Simulation summary

When KNaCu₂TeSe in P3m1 ((1+1) SL) is calculated with r²SCAN, the shear modulus (Hill average) is 22.35 GPa, the Young's modulus (Hill average) is 55.90 GPa, the highest zone-centre vibration of the computed cell is 218.5 cm⁻¹, the Poisson's ratio (Hill average) is 0.250, the longitudinal speed of sound in a polycrystal is 3.842 km/s and the transverse speed of sound in a polycrystal is 2.217 km/s.
We ran r²SCAN on Hf₆Ge₂N in P-31m and found that its density of states within about 0.4 eV of the Fermi level is 0.650 states/eV per atom.
We ran mBEEF on Sr₂Cu₂AlGaN₂ in P4mm ((1+1) SL) and found that its density of states within about 0.4 eV of the Fermi level is 0.294 states/eV per atom.
We ran r²SCAN on CdTiGa₂ in P4/mmm and found that its lattice constant a is 4.115 Å, its lattice constant c is 3.943 Å, its density is 7.455 g/cm³, its mean distance to the nearest neighbour is 2.850 Å and its mean distance from Ga to its 12 nearest neighbours is 2.870 Å.
We ran HSE06 on Pb2SeS in P4/mmm (1 + 1 superlattice) and found that its volume is 28 Å³ per atom.
We ran HSE06 on BaCo₃Pb₂ in P6/mmm (remark: doubtful: the cell isn't fully relaxed) and found that its bulk modulus is 56 GPa.
We ran SevenNet-0 (machine-learned potential) on TiIr5 in Cmmm and found that its volume is 15 Å³ per atom.
When GeIBr in P-3m1 ((4+4) SL) is calculated with r2SCAN50, the computed band gap is 4.4 eV.
When Rb₂Pt₃Se₂S₂ in Fmm2 ((1+1) SL) is calculated with WC (remark: doubtful: it includes the strain energy of another functional's geometry), the formation energy is -0.7 eV per atom.
We ran PET-OMat-S (machine-learned potential) on UCo₄Sn in F-43m and found that its formation energy is -0.1 eV per atom.
We ran AM05 on Co2Cu3Pd3 in Pmmm (1 + 1 superlattice) and found that its density of states within about 0.4 eV of the Fermi level is 1.148 states/eV per atom, its spin polarisation near the Fermi level is -71.90 % and its largest spin moment on one atom is 1.997 μB.
We ran MACE-MPA-0 (machine-learned potential) on Co₂AgSn in P4/mmm and found that its elastic constant C44 is 85.22 GPa, its highest zone-centre vibration of the computed cell is 196.6 cm⁻¹, its Poisson's ratio (Hill average) is 0.367, its longitudinal speed of sound in a polycrystal is 3.947 km/s, its transverse speed of sound in a polycrystal is 1.810 km/s and its elastic Debye temperature is 247.8 K.